Task: estimate the r2SCAN result for a neutral Y monovacancy (V_Y) in YPt5As (P4/mmm) (28-atom cell, chemical potentials of the pure elements).
Answer: defect formation enthalpy ΔHf 5.52 eV

Task: estimate the r2SCAN result for Mg2Cd2Zn4AsTe7 (Cm) (distant dopant pair).
Answer: cell parameter a 27.21 angstrom, cell length b 8.722 angstrom, unit-cell parameter c 8.664 angstrom and shortest As···As pair distance d_min 7.769 angstrom